Calculated properties

crystal  space group  case  method  remark  surface formation energy [J/m²]
YTi2Ir2  No. 139  (100) face, 6.3 Å thick layer  SevenNet-l3i5 (machine-learned potential)  -  1.35
AgCu7  P4/mmm  (110) surface, 9.2 Å film  PET-OMat-S (machine-learned potential)  -  1.36
IrRh4  No. 87  (110) face, 12.7 Å thick layer  r2SCAN+D3(BJ)-ATM  -  3.08
Rh8Ni  I4/mmm  (110) surface, 22.5 Å film  r2SCAN  -  2.59
TiNb  P4/nmm  (001) surface, 6.4 Å film  r2SCAN  -  1.63
CuGa2AsSe2  Cmc21  (010) surface, 6.8 Å film  PBEsol+D3  doubtful: it includes the strain energy of another functional's geometry  0.50
SnSe3  No. 11  (100) face, 16.8 Å thick layer  LDA  doubtful: it includes the strain energy of another functional's geometry  0.26
Nb3B4  Immm  (100) surface, 7.8 Å film  r2SCAN+SOC  doubtful: it includes the strain energy of another functional's geometry  3.26